First-principles data

compound, space group, method, bulk elastic modulus [GPa]
L12 AuNi3, -, AM05, 206
CrNiSb, P-62m, PET-OMat-S (machine-learned potential), 87